Computed values

marcasite-type RuAs2 in Pnnm / GGA-PBEsol / orientationally averaged effective hole mass (harmonic average) 0.280 m0
Se5 V2 in P2/m, pressurized to 3 GPa / r²SCAN (remark: doubtful: it includes the strain energy of another functional's geometry) / enthalpy difference with respect to the I4/mmm structure -332.1 meV per atom
RhPt2 in P-3m1, +0.75% biaxial strain in the (0001) plane / CHGNet 0.3.0 (machine-learned potential) / volume per atom 15.3 Å³/atom
C5 Hf1 Nb2 Ta2 in R-3m / PET-MAD-S 1.6 (machine-learned potential) / Hill-averaged shear modulus GH 158.2 GPa / VRH-averaged elastic modulus E 393.1 GPa / elastic stiffness constant C11 461.7 GPa / elastic stiffness constant C12 134.2 GPa / elastic stiffness constant C13 174.2 GPa / elastic stiffness constant C33 397.5 GPa